- SrZn2Sn2 (I4/mmm), 119Sn Mössbauer spectrum: r2SCAN isomer shift against CaSnO3 or SnO2 (Sn) 2.24 mm/s, quadrupole splitting (Sn) 1.49 mm/s, field gradient Vzz (Sn) -18.0 ×10²¹ V/m², field gradient's asymmetry (Sn) 0.00
- LaRh2Zn3 intermetallic (P6/mmm, hexagonal): r2SCAN plasma frequency 4.53 eV, rms Fermi velocity 5.26 ×10⁵ m/s, resistivity times mean free path 13.3 ×10⁻¹⁶ Ω m², lowest plasma frequency 3.97 eV, highest plasma frequency 5.48 eV, resistivity times mean free path along best axis 9.16 ×10⁻¹⁶ Ω m²
- Br2I4Rb2Te (C2/m, monoclinic): HSE06 theoretical least direct gap 2.36 eV, theoretical band gap with spin-orbit coupling 1.89 eV, theoretical least direct gap with spin-orbit coupling 2.10 eV
- Sr3MgH8 (P63mc): r2SCAN electron mass (in the ab plane) 0.75 m_e, electron mass (along c) 0.57 m_e
- C6H2Ag2N2O4 (P43, tetragonal): r²SCAN+rVV10 elastic constant (C11) 82.0 GPa, elastic constant (C12) 38.3 GPa, elastic constant (C13) 25.2 GPa, elastic constant (C33) 36.5 GPa, elastic constant (C44) 7.7 GPa, elastic constant (C66) 25.2 GPa
- Sr2LaN2 (strontium lanthanum nitride) (R-3m, rhombohedral): r²SCAN+rVV10 permittivity at 633 nm (ε1) 6.1, permittivity at 633 nm (ε2) 4.7
- CaAg2Al5 intermetallic (Immm, orthorhombic): r2SCAN interband ε2 (3 eV) 18, interband ε2 (5 eV) 3.3
- MnCuAu2 (I4/mmm): r2SCAN theoretical band gap 0.0 eV